First-principles data

| Formula | Space group | Theory | Absorption cross section per unit volume of a small sphere in water from 400 to 700 nm [μm²/μm³] | Absorption cross section per unit volume of a small sphere in water from 700 to 1350 nm [μm²/μm³] |
|---|---|---|---|---|
| Y3Au4Sn4 | Immm | DFT (r2SCAN) | 12 | 4.5 |
| Ba2MgRh2 | Immm | DFT (r2SCAN) | 16 | 5.6 |
| Ta2NiB2 | P4/mbm | DFT (r2SCAN) | 11 | 5.9 |
| MgAu5Zn | P4/mmm | DFT (r2SCAN) | 26 | 1.7 |
| MgNiIn4 | I4/mcm | DFT (r2SCAN) | 8.6 | 3.3 |
| Sc3Sb2O2 | C2/m | DFT (r2SCAN) | 12 | 5.0 |
| Mg6Ag2Zn | Immm | DFT (r2SCAN) | 7.7 | 1.9 |
| La2In3Si | Pmm2 | DFT (r2SCAN) | 16 | 4.5 |
| Zn7Al6 | R-3m | DFT (r2SCAN) | 2.8 | 0.79 |
| Sc5VRu6 | Cmmm | DFT (r2SCAN) | 12 | 6.6 |
| La2Rh4ZnGe3 | P-4m2 | DFT (r2SCAN) | 17 | 6.1 |
| Pd6In2B | P4/mmm | DFT (r2SCAN) | 21 | 3.9 |
| Mg6ZnGa2 | Immm | DFT (r2SCAN) | 13 | 6.6 |
| Bi7Sb3 | R3m | r2SCAN+rVV10 | 7.3 | 2.2 |
| SrRh2Si | Pmmn | DFT (r2SCAN) | 19 | 4.6 |
| MgPd3Ga2 | P4/mmm | DFT (r2SCAN) | 32 | 2.4 |
| Pd2Ag2Au7 | Immm | DFT (r2SCAN) | 22 | 5.7 |
| HfZr4Cu | P4/mmm | DFT (r2SCAN) | 17 | 4.2 |
| AgGa5 | P4/mmm | DFT (r2SCAN) | 2.7 | 0.85 |
| HfRh6As4 | P-6m2 | DFT (r2SCAN) | 11 | 4.7 |
| Ca2RhSi3 | Fmmm | DFT (r2SCAN) | 19 | 6.2 |
| Pt2Ag2Au3 | C2/m | DFT (r2SCAN) | 20 | 4.7 |
| YFeGe | I4/mmm | DFT (r2SCAN) | 17 | 6.6 |
| Ba2GeAsP | P2_1/m | r2SCAN+rVV10 | 16 | 4.8 |